First-principles data

Within rev-vdW-DF2, an adlayer of Cp on Si-terminated MnP-type RhSi(011) (axes b < a < c) (1.58 nm² cell) (remark: not checked against measurements) is found to have an adlayer formation energy per adsorbate at 5.1/nm², with gaseous CH4 and H2 as reference states of 5.53 eV. Within rev-vdW-DF2, CH2CHCH2 adsorbed on Ni-terminated δ-Ni2Si(100) (axes b < a < c) is found to have a shortest C-Ni distance (adsorbate C, surface Ni) of 2.04 Å, a largest C-H bond length inside the adsorbate of 1.10 Å and a maximum C–C bond distance in the adsorbate of 1.45 Å. Ca/Ti co-substituted wurtzite AlN with cation-site fractions of 16.7% Ca and 16.7% Ti (no applied stress, one SQS realization with cell contents Al32Ca8Ti8N48) was studied in r²SCAN+rVV10 (remark: this method missed its lab check), where its k_t² equals 7.5 %. The reaction Ge-S + H2O → Ge-OH + H-S of one molecule with one Ge-S bond in amorphous GeS2 (at one 2.26 Å bond picked as typical, with the attacked Ge bonded to 4 S, and the leaving S to 2 Ge at an angle of 82° to the bond) was studied in r²SCAN+rVV10 (remark: this method missed its lab check on reaction energies; a learned potential made the glass), where its ΔG_rxn (25 °C, each gas at 1 bar) equals 0.54 eV, its ΔG_rxn (400 °C, each gas at 1 bar) equals 1.13 eV and its ΔG_rxn (900 °C, each gas at 1 bar) equals 1.86 eV.